Calculated properties

ωB97M-V/SMD//B3LYP-D4 run on the intermediate in the aqueous oxidation of the In-As bond of InCl2(H2O)-AsH2 (a cluster model of InAs) by H2O2, 3 further explicit waters, etchant at 1 mol/L, multistep oxidation; at this point: with the bond whole and no new group other than water on the metal after the oxidant has split finished: In-As Wiberg bond order (bond to the leaving group) = 0.47
ωB97M-V/SMD//B3LYP-D4 run on intermediate for In-As bond breaking in wet etching of InAs by aqueous OH⁻ (cluster model In(OH)2(H2O)-AsH2), 6 further explicit waters, etchant at 1 mol/L, hydrolysis; at this point: with the bond broken and no new group other than water on the metal finished: In-As Wiberg bond order (bond to the leaving group) = 0.05, intrinsic atomic orbital charge on the central In = 1.56 e, intrinsic atomic orbital charge on the leaving As = -0.65 e